Calculated properties

[HSE06] In4BiSe3 (I4/mmm), on the lattice of In4BiTe3: calculated band gap = 0.0 eV
[HSE06] InAl₆P₆Sb (R3m, #160), using the GaAl₆P₆Sb cell parameters: calculated band gap = 0.4 eV
[LDA] RbLi₂BiCl₆ (R3̄, #148): calculated band gap = 3.6 eV
[HISS] CaRh3Ge2 (P6/mmm), -2% uniaxial strain along [0001]: calculated band gap = 0.0 eV
[HSE06+D3] CO₂ (P4₂/mnm, #136), external pressure of 4 GPa: calculated band gap = 8.5 eV
[PBEsol] Sc2RuPd (Fm-3m): calculated band gap = 0.0 eV
[B3PW91] Li₂BaSiO₄ (I4̄2m, #121), +2% (100) biaxial strain, out-of-plane dimension fixed: calculated band gap = 6.5 eV
[optB88-vdW] NbMo₃Se₃Te₅ (P3m1, #156): calculated band gap = 0.0 eV
[r2SCAN] Ag₂Al (Pmmn, #59), -1.5% (001) biaxial strain, out-of-plane dimension fixed: calculated band gap = 0.0 eV
[r2SCAN] MoNbAs3 (C2/m), -0.8% biaxial strain in the (100) plane: calculated band gap = 0.0 eV
[B3LYP] Xe (Fm3̄m, #225): calculated band gap = 7.6 eV; vs measured: Xe (solid, Fm-3m): band gap 9.3 eV (55 K)
[r2SCAN+rVV10] Sr2PtAl (R3m): calculated band gap = 0.0 eV
[HSE06] TiNiGeSi (Pmn2₁, #31): calculated band gap = 0.0 eV
[HSE06] CuAg₃Cd₂Ge₂S₄Se₄ (C2, #5): calculated band gap = 1.2 eV
[HLE17] In₂Ti₂O₇ (C2/m, #12), (001) biaxial strain, ε = -2%: calculated band gap = 3.4 eV
[r2SCAN+D3(BJ)] C₁₈H₈N₄O₂ (P2₁/c, #14), external pressure of 2 GPa: calculated band gap = 1.3 eV
[optB86b-vdW] TaNb2Ni2Al7 (Cm): calculated band gap = 0.0 eV
[HSE06] CsInS₂ (R3̄m, #166), using the CsScS₂ cell parameters: calculated band gap = 3.1 eV
[HSE06] LaMn₂SiN (Cmcm, #63) (remark: doubtful: the k-points may have missed a band edge, or a crossing of bands): calculated band gap = 0.2 eV
[HSE06] PbAs (C2/m, #12), under uniaxial strain of -4.5% in the [001] direction: calculated band gap = 0.0 eV
[HSE06] CdMoN₂ (P6₃mc, #186), under uniaxial strain of -1.5% in the [0001] direction: calculated band gap = 0.0 eV
[vdW-DF] Au₃Al (I4/mmm, #139): calculated band gap = 0.0 eV
[rVV10] UN2O4Br4 (P-1): calculated band gap = 1.2 eV
[mBJ] ordered In₀.₆₂₅Ga₀.₃₇₅N (C222, #21): calculated band gap = 1.5 eV